amorphous SiO2 with 4.1 OH per nm², reaction [C4H10O2Si]H* + RuO4 → [C4H10O2Si]ORuO2(OH)* at a full inhibitor layer of butyltrihydroxysilane (bound by Si(nBu)(OH)3 + H* → SiC4H11O2* + H2O; 2.8 per nm²), 1.45 nm² cell, gas at 10 Pa | transition-state theory on HSE06-D3(BJ)//r2SCAN+rVV10 (remark: not checked against measurements; one patch of a glass that a learned potential made; the slab has a lower form; with estimated vibrations) | Arrhenius activation energy of the surface reaction starting from the adsorbed state at 250 °C 1.09 eV | base-10 logarithm of the unimolecular rate constant from the adsorbed state in s⁻¹ at 250 °C 1.8 | log10(k_−1/s⁻¹) for the reverse step at 250 °C -7.7 | log10 of the one-way (forward) rate per site in s⁻¹ at 250 °C, with no reverse reaction -5.8